Calculated properties

Within DFT-PBE, rhombohedral C1 Cr1 Hf1 N1 [R3m, no. 160] (remark: not the ground state) is found to have an atomic volume of 10.7 Å³/atom.
hexagonal close-packed palladium was studied in DFT-PBE, where its lowest zone-center optical phonon frequency (negative if imaginary) equals 65.22 cm^-1.
hexagonal Cr1 N2 Zr1 [P-6m2, no. 187] was studied in SevenNet-0 (machine-learned potential) (remark: not the ground state; without LO-TO splitting), where its maximum zone-center phonon frequency (no LO-TO splitting) equals 493 cm^-1.
Within DFT-r2SCAN, rhombohedral ordered K0.5Li0.5NbO3 [R3m, no. 160] (+1.6% biaxial strain in the (0001) plane, other dimensions held) is found to have a mean nearest-neighbor separation of 1.933 Å, a minimum first-shell distance around O of 1.798 Å and a distance from O to its farthest first-shell neighbor of 1.842 Å.